Calculations on AuGaTe₂ [I-42d, #122] (constrained to the AgGaTe₂ lattice) with DFT (r2SCAN) (remark: without LO-TO splitting) yield a highest phonon wavenumber at q = 0 (without LO–TO splitting) of 190 1/cm. Calculations on Zn₇S₂Se₃Te₂ [R3m, #160] with HSE12s yield a calculated band-gap energy of 1.35 eV. Calculations on ZrZn₅ [P2/m, #10] with DFT (PBEsol) yield a cell volume per atom of 15.3 Å^3/atom. With SevenNet-0+D3(BJ) (machine-learned potential), we obtain for Li₂YO₆I [R-3, #148] (pressurized to 4 GPa) a cell volume per atom of 11.3 Å^3/atom. Calculations on SrCr₂C₂ [I4/mmm, #139] (ε_biax = +1% in the (001) plane) with hybrid DFT (HSE06) yield a cell volume per atom of 15.0 Å^3/atom. Calculations on La₃SbTe₂ [Immm, #71] with DFT (r2SCAN) yield an E_f of -1.77 eV atom⁻¹. With r²SCAN+D3(BJ), we obtain for Zr₃SSe₃Te₂ [P3m1, #156] a density of states within about 0.2 eV of the Fermi energy of 0.171 states/eV per atom. Calculations on TaMo₂N₃ [Amm2, #38] with PET-OMAD-S (machine-learned potential) yield a Hill-averaged shear modulus G_H of 156.4 GPa, a polycrystalline Young's modulus (Hill) of 404.8 GPa, a polycrystalline Poisson's ratio ν (Hill average) of 0.294, a polycrystalline P-wave velocity of 6.885 km s⁻¹, a transverse elastic wave velocity in the polycrystal of 3.718 km s⁻¹ and an elastic Debye temperature θ_D of 570.7 K. Calculations on In₃Al₂N₂P₃ [R3m, #160] (uniaxial strain ε = -1.2% along [1-100]) with DFT (PBEsol) yield a cell volume per atom of 19.0 Å^3/atom. Calculations on Rb₂Pb₂S₃ [C2/m, #12] with DFT (r2SCAN) (remark: doubtful: two programs disagree under PBEsol) yield a length of lattice vector c of 7.734 Å. With SCAN0, we obtain for Lu₂BiSbO₆ [R3, #146] a calculated band-gap energy of 4.94 eV. With PET-MAD-S 1.6 (machine-learned potential), we obtain for Ba₂Li [I4/mcm, #140] an E_f of 0.02 eV atom⁻¹.